{"formula": "Ir2RhAg", "sg": "Pmm2", "xc": "r2SCAN+SOC", "mean atomic volume [A^3/atom]": 14.8}
{"formula": "Pd8Te", "sg": "I4/mmm", "case": "+2% uniaxial deformation along [001]", "xc": "PET-OMat-S (machine-learned potential)", "mean atomic volume [A^3/atom]": 16.0}
{"formula": "Ca5Se4Te", "sg": "I4/m", "xc": "optB88-vdW", "mean atomic volume [A^3/atom]": 27.5}
{"formula": "SbNO", "sg": "Cc", "xc": "mBEEF", "mean atomic volume [A^3/atom]": 20.3}
{"formula": "CdMg2S3", "sg": "Cc", "xc": "PET-OMAD-S (machine-learned potential)", "mean atomic volume [A^3/atom]": 23.2}
{"formula": "Fr6Se2IBr", "sg": "P-6m2", "case": "(0001)-plane biaxial strain: +2%", "xc": "GGA-PBEsol", "mean atomic volume [A^3/atom]": 57.7}
{"formula": "LuGeTe3", "sg": "P-31m", "xc": "SevenNet-0+D3(BJ) (machine-learned potential)", "mean atomic volume [A^3/atom]": 31.1}
{"formula": "GaAl3PAs3", "sg": "Cm", "xc": "GGA-PBEsol", "mean atomic volume [A^3/atom]": 22.2}
{"formula": "ScCl2Br", "sg": "C2/m", "xc": "r2SCAN+D3(BJ)", "mean atomic volume [A^3/atom]": 27.3}
{"formula": "InGa4Sb5", "sg": "I-4m2", "xc": "optB88-vdW", "mean atomic volume [A^3/atom]": 31.7}
{"formula": "Na2SrPbI6", "sg": "R3", "xc": "r²SCAN", "mean atomic volume [A^3/atom]": 42.1}
{"formula": "CuZr3N4", "sg": "I4/mmm", "xc": "r2SCAN+D3(BJ)+SOC", "mean atomic volume [A^3/atom]": 11.6}